DFT results

formula & space group & system & functional & distance between the Hf-Hf neighbours that the load stretches most (at 14% shear strain) [Å] & distance between the Hf-Hf neighbours that the load stretches most (at 15.4% shear strain) [Å] & distance between the Hf-Hf neighbours that the load stretches most (at 17.5% shear strain) [Å] & distance between the Hf-Hf neighbours that the load stretches most (at 21% shear strain) [Å] \\
\hline
hexagonal hafnium & P6$_3$/mmc & (0001)[1-100] shear loading, all other σ$_{ij}$ = 0 & r²SCAN & 3.417 & 3.473 & 3.571 & 3.969 \\